First-principles data

Q: What does DFT (PBEsol) give for AlBAs2 (P-4m2) (+1% uniaxial strain along [100])?
A: The Hill-averaged shear modulus GH is 61.52 GPa, the Young's modulus (Voigt–Reuss–Hill average) is 151.4 GPa, the E_strained − E_unstrained is 0.888 meV atom⁻¹, the uniaxial stress σ (positive in tension) is 1.597 GPa and the Poisson's ratio (Hill) is 0.230.

Task: estimate the DFT (PBEsol) result for GeSiC2 (R3m) (-1.2% biaxial strain in the (11-20) plane).
Answer: Hill-averaged shear modulus GH 152.2 GPa, Young's modulus (Voigt–Reuss–Hill average) 363.9 GPa, E_strained − E_unstrained 5.188 meV atom⁻¹, average in-plane normal stress (+ tensile, − compressive) -5.915 GPa and Poisson's ratio (Hill) 0.195

Task: estimate the DFT (PBE) result for Na4ICl3 (Pm-3m).
Answer: Hill-averaged shear modulus GH 11.96 GPa, Young's modulus (Voigt–Reuss–Hill average) 30.16 GPa, frequency of the highest optical mode at Γ in the computed cell 227.7 cm⁻¹, mixing energy relative to NaCl and NaI in the Fm-3m structure 52.41 meV atom⁻¹, Poisson's ratio (Hill) 0.261 and aggregate compressional wave velocity VP 3.799 km s⁻¹

Q: What does PET-OMAD-S (machine-learned potential) give for LuPd3 (Pm-3m)?
A: The Hill-averaged shear modulus GH is 72.45 GPa, the Young's modulus (Voigt–Reuss–Hill average) is 187.8 GPa, the elastic constant C11 is 209.9 GPa, the elastic constant C12 is 124.8 GPa, the elastic constant C44 is 103.4 GPa and the Poisson's ratio (Hill) is 0.296.

When AgBr (Fm-3m) at ambient pressure is measured, the Young's modulus is 25.3 GPa, the C12 is 33 GPa (single crystal, 293 K, ultrasonic), the C44 is 7.2 GPa (single crystal, 293 K, ultrasonic) and the Poisson's ratio is 0.401 (isotropic-solid value). When AgBr (rock salt, Fm-3m) at ambient pressure is measured, the shear modulus is 8.89 GPa (298 K, Hill average of single-crystal constants, ultrasonic pulse) and the C11 is 56.2 GPa (single crystal).
Task: estimate the PET-OMAD-S (machine-learned potential) result for bromargyrite (AgBr) (at 2 GPa).
Answer: Hill-averaged shear modulus GH 10.24 GPa, Young's modulus (Voigt–Reuss–Hill average) 29.07 GPa, elastic constant C11 93.20 GPa, elastic constant C12 43.91 GPa, elastic constant C44 5.15 GPa and Poisson's ratio (Hill) 0.420

Task: estimate the DFT (PBEsol) result for SrGaSiH (P3m1) (-2% biaxial strain in the (0001) plane).
Answer: Hill-averaged shear modulus GH 47.25 GPa, Young's modulus (Voigt–Reuss–Hill average) 113.6 GPa, elastic constant C11 174.1 GPa, elastic constant C12 49.00 GPa, elastic constant C13 28.43 GPa and elastic constant C33 71.68 GPa

Q: What does DFT (PBEsol) give for Y4AsP3 (Pm-3m)?
A: The Hill-averaged shear modulus GH is 60.61 GPa, the Young's modulus (Voigt–Reuss–Hill average) is 148.2 GPa, the frequency of the highest optical mode at Γ in the computed cell is 271.5 cm⁻¹, the mixing energy relative to YAs and YP in the Fm-3m structure is 7.353 meV atom⁻¹, the Poisson's ratio (Hill) is 0.223 and the aggregate compressional wave velocity VP is 5.923 km s⁻¹.

Q: What does DFT (PBEsol) give for defect chalcopyrite HgAl2Se4?
A: The Hill-averaged shear modulus GH is 20.21 GPa, the Young's modulus (Voigt–Reuss–Hill average) is 51.20 GPa, the elastic constant C11 is 53.24 GPa, the elastic constant C12 is 23.81 GPa and the elastic constant C13 is 30.66 GPa.

Task: estimate the DFT (PBE) result for Hg4TeS3 (P-43m).
Answer: Hill-averaged shear modulus GH 13.69 GPa, Young's modulus (Voigt–Reuss–Hill average) 37.32 GPa, frequency of the highest optical mode at Γ in the computed cell 229.2 cm⁻¹, mixing energy relative to HgTe and HgS in the F-43m structure 22.56 meV atom⁻¹, Poisson's ratio (Hill) 0.363 and aggregate compressional wave velocity VP 2.963 km s⁻¹

Q: What does PET-OMat-S (machine-learned potential) give for HfTa3Al2C2 (P3m1)?
A: The Hill-averaged shear modulus GH is 109.2 GPa, the Young's modulus (Voigt–Reuss–Hill average) is 270.6 GPa, the elastic constant C11 is 306.3 GPa, the elastic constant C12 is 94.87 GPa, the elastic constant C13 is 113.5 GPa and the elastic constant C33 is 298.7 GPa.

In the lab, unstrained AlAs (F-43m) shows a shear modulus of 42.4 GPa, a Young's modulus of 116 GPa and a Poisson's ratio of 0.27.
Q: What does DFT (PBEsol) give for zinc-blende AlAs (F-43m) (+1.5% uniaxial strain along [001])?
A: The Hill-averaged shear modulus GH is 39.45 GPa, the Young's modulus (Voigt–Reuss–Hill average) is 99.80 GPa, the E_strained − E_unstrained is 1.160 meV atom⁻¹, the uniaxial stress σ (positive in tension) is 1.116 GPa and the Poisson's ratio (Hill) is 0.265.

When unstrained SiO2 (amorphous, fused quartz) is measured, the Young's modulus is 73 GPa. When unstrained SiO2 (amorphous, silica glass) is measured, the shear modulus is 31.2 GPa.
Q: What does DFT (PBEsol) give for beta-cristobalite SiO2 (I-42d) (-1.5% biaxial strain in the (001) plane)?
A: The Hill-averaged shear modulus GH is 29.23 GPa, the Young's modulus (Voigt–Reuss–Hill average) is 62.91 GPa, the elastic constant C11 is 80.55 GPa, the elastic constant C12 is -35.35 GPa and the elastic constant C13 is 16.75 GPa.

Q: What does SevenNet-l3i5 (machine-learned potential) give for TiWCo6 (P-6m2)?
A: The Hill-averaged shear modulus GH is 74.03 GPa, the Young's modulus (Voigt–Reuss–Hill average) is 200.7 GPa, the elastic constant C11 is 341.4 GPa, the elastic constant C12 is 200.9 GPa, the elastic constant C13 is 156.6 GPa and the elastic constant C33 is 369.5 GPa.

Q: What does PET-OMat-S+D3(BJ) (machine-learned potential) give for BeMoO4 (F-43m)?
A: The Hill-averaged shear modulus GH is 27.95 GPa, the Young's modulus (Voigt–Reuss–Hill average) is 75.09 GPa, the Poisson's ratio (Hill) is 0.344, the aggregate compressional wave velocity VP is 7.041 km s⁻¹, the polycrystalline transverse sound velocity is 3.438 km s⁻¹ and the elastic-constant Debye temperature TD is 425.2 K.

Q: What does PET-OMAD-S (machine-learned potential) give for K2IBr (P4/mmm)?
A: The Hill-averaged shear modulus GH is 6.49 GPa, the Young's modulus (Voigt–Reuss–Hill average) is 16.68 GPa, the frequency of the highest optical mode at Γ in the computed cell is 128.1 cm⁻¹, the mixing energy relative to KI and KBr in the Fm-3m structure is 15.79 meV atom⁻¹, the Poisson's ratio (Hill) is 0.286 and the aggregate compressional wave velocity VP is 2.682 km s⁻¹.

Task: estimate the PET-OMAD-S (machine-learned potential) result for Ca3Cd2Hg (P-3m1).
Answer: Hill-averaged shear modulus GH 20.39 GPa, Young's modulus (Voigt–Reuss–Hill average) 51.69 GPa, frequency of the highest optical mode at Γ in the computed cell 176.2 cm⁻¹, mixing energy relative to CaHg and CaCd in the Pm-3m structure 1.265 meV atom⁻¹, Poisson's ratio (Hill) 0.268 and aggregate compressional wave velocity VP 3.348 km s⁻¹